First-principles data

second transition state in the aqueous cleavage of the Si-P bond of SiH2(OH)-PH2 (a cluster model of phosphorus-doped silicon) by HF2⁻ with NH4⁺, 3 further explicit waters, etchant at 1 mol/L, its parts already together, associative path; at this point: Si-P breaks and 2 H transfers
functional: B3LYP-D4/C-PCM
internuclear distance of the scissile Si–P bond to the leaving group: 2.559 Å
imaginary-mode frequency ν<sub>i</sub> (magnitude): 947 cm-1